formula, symmetry, case, functional, remark, defect formation energy [eV]
CoNi3Cu4, "Cmm2, orthorhombic", "neutral Cu antisite on the Co site (Cu_Co), 32 atoms per supercell, pure elements as reference", DFT (r2SCAN), -, -0.31
ZrCuAl2, "C2/m, monoclinic", "neutral Zr vacancy (V_Zr) (20-fold site), 36 atoms per supercell, pure elements as reference", DFT (PBEsol), -, 3.34
CaIrPtSi2, P4/nmm, "neutral Ca vacancy, 30-atom cell, from the pure elements", r²SCAN+D3(BJ)+SOC, doubtful: it includes the strain energy of another functional's geometry, 4.11
NaInGe2O6, "C2/c, monoclinic", "neutral O vacancy (V_O) (3-fold site), 40 atoms per supercell, pure elements as reference", DFT (PBEsol), -, 3.21
protactinium diphosphide (PaP2), "P4/nmm, tetragonal", "neutral P vacancy (V_P) (8-fold site), in the phosphorus-rich limit, using a cell of 24 atoms", LDA+SOC, doubtful: it includes the strain energy of another functional's geometry, 2.02
Mg4Bi3, "I-43d, cubic", "neutral native Bi interstitial (Bi_i), in the bismuth-rich limit, using a cell of 28 atoms", r²SCAN+SOC, doubtful: it includes the strain energy of another functional's geometry, 1.76
ZrSn3S7Se, P3m1, "neutral Li interstitial, 36-atom cell, from the pure elements", r²SCAN+D3(BJ), -, -1.65
In5Al2N2P5, "Imm2, orthorhombic", "neutral In antisite on the Al site (In_Al) (next to 4 P), 28 atoms per supercell, pure elements as reference", hybrid DFT (HSE06), doubtful: it includes the strain energy of another functional's geometry, 0.95
Ca2LaAl9, C2/m, "neutral Ca vacancy, 36-atom cell, from the pure elements", GAM, doubtful: it includes the strain energy of another functional's geometry, 3.12
TiRhCoIn, "I-4m2, tetragonal", "neutral Rh antisite on the Ti site (Rh_Ti), 32 atoms per supercell, pure elements as reference", MACE-MPA-0 (machine-learned potential), -, 1.57
YInAlN3, P21, "neutral Al vacancy, 36-atom cell, from the pure elements", MACE-MPA-0 (machine-learned potential), -, 7.26
ZrPd6Ga, "P4/mmm, tetragonal", "neutral Pd vacancy (V_Pd) (next to 8 Pd and 4 Zr), 32 atoms per supercell, pure elements as reference", r²SCAN+D3(BJ)-ATM, -, 2.08